Calculated properties

Crystal, Symmetry, System, Theory, Remark, Result, lab value
NiGaS2Br2, Pmm2, -, rVV10, doubtful, density of states within about 0.2 eV of the Fermi level 0.446 states/eV per atom; largest spin moment on one atom 0.134 μB, -
rubidium platinum chloride Rb2PtCl4, P4/mmm, "Bi_{Pt} defect, 1-in-4 replacement", GGA-PBEsol, -, substitution energy -0.51 eV, -
GaBP2, P3m1, -, GGA-PBE, doubtful, mean electronic relative permittivity 10.30; long-wavelength refractive index (mean over directions) 3.209, -
ordered In0.375Ga0.5Al0.125N, Pm, "C_{N} defect (site 4 of 8), doped with 12.5% carbon", LDA, doubtful, net spin moment of the cell 0.145 μB; largest spin moment on one atom 0.078 μB, -
hcp Zr (11-20), -, 9.7 Å thick film, GGA-PBEsol, doubtful: it includes the strain energy of another functional's geometry, surface energy 1.83 J/m², "Zr (α (hcp), P63/mmc): mean surface energy 1.9 J/m²"
Ru-Al compound RuAl, R-3m, "Ge_{Al} defect, -1.5% biaxial strain in the (111) plane, 1/16 doping", GGA-PBEsol, -, density of states within about 0.4 eV of the Fermi level 0.681 states/eV per atom, -
orthorhombic Ca3NAs (001), -, 13.3 Å thick film, GGA-PBEsol, -, mean distance to the nearest neighbour 2.463 Å; distance between the film's outermost nuclei 12.27 Å; shortest distance between two atoms 2.208 Å, -
indium gallium arsenide In2GaAs3, Imm2, -, LDA, -, calculated band gap 0.00 eV, -
ordered Sc0.5Al0.25In0.25N, Cmmm, -, GW (G0W0@PBE), -, calculated band gap 1.80 eV, -
Ag3Sb, Pmmn, "(100) surface, 7.2 Å film", GGA-PBE, -, work function 4.57 eV, -
lithium silver tantalum oxide LiAgTa2O6, R3, "Mo_{Ta} defect (site 1 of 2), 1-in-8 replacement", GGA-PBEsol, -, lattice constant a 5.336 Å; lattice constant c 13.83 Å; mean distance from the doped site to its 6 nearest neighbours 1.952 Å; change in volume per atom -0.445 %, -
neodymium cobalt germanide NdCo2Ge2, I4/mmm, -, GGA-PBEsol, not the ground state, volume 15.9 Å³ per atom, -